Computed values

Task: estimate the r²SCAN+U result for CoMnFe(PO4)3 (space group Pm).
Answer: mean net atomic charge of Co from Bader analysis 1.84 e, mean net atomic charge of Mn from Bader analysis 1.94 e, mean net atomic charge of Fe from Bader analysis 2.03 e, mean net atomic charge of P from Bader analysis 3.88 e and mean net atomic charge of O from Bader analysis -1.45 e

Q: What does r²SCAN+rVV10 give for Bi4Hf (space group #124)?
A: The Hf 5d PDOS per atom integrated over occupied states is 3.3, the band center ε_5d − EF of occupied Hf states is -1.74 eV, the Bi 6s PDOS per atom integrated over occupied states is 1.9, the band center ε_6s − EF of occupied Bi states is -10.70 eV, the Bi 6p PDOS per atom integrated over occupied states is 3.1 and the band center ε_6p − EF of occupied Bi states is -2.44 eV.